Computed values

| compound | symmetry | case | theory | remark | largest shift of a host atom [Å] |
|---|---|---|---|---|---|
| Nb₃MoS₇Se | R3m | neutral Seᵢ center, 36 atoms per supercell | r²SCAN+rVV10 | doubtful: the cells may differ in a second way, such as a distortion that only some of them made, so their differences needn't come from the stated change | 1.456 |